First-principles data

[PET-OMAD-S (machine-learned potential)] BaPtSe (P63/mmc): elastic constant C44 = 28.82 GPa, Poisson's ratio (Hill average) = 0.312, longitudinal speed of sound in a polycrystal = 3.450 km/s, transverse speed of sound in a polycrystal = 1.804 km/s, elastic Debye temperature = 205.8 K
[r2SCAN+D3(BJ)] Ti2TaS5Se (P3m1), at 3 GPa: volume = 18 Å³ per atom
[DFT-PBEsol] Mn₄Pd₃Ni (P4/mmm): lowest optical phonon at the zone centre (negative if imaginary) = 77.92 cm⁻¹
[AM05] LiZrPtIn (F4̄3m), (001) plane strained biaxially by +2%: energy relative to the unstrained cell = 7.642 meV/atom, mean in-plane stress, positive in tension = 3.573 GPa
[DFT-PBEsol] TaAu (Cmme): lowest optical phonon at the zone centre (negative if imaginary) = 45.80 cm⁻¹
[DFT-PBEsol] LaPd₄Zn (Cmmm), (100) plane strained biaxially by -1.5% (remark: without LO-TO splitting): highest zone-center phonon = 269 cm⁻¹
[GW (G₀W₀@r2SCAN)] Ba2Ca4Se5S (C2): calculated band gap = 3.6 eV
[DFT-r2SCAN] WRu₂Cu (Cmcm): electron-phonon coupling constant λ = 0.416, electrons' mean free path at 300 K = 3.570 nm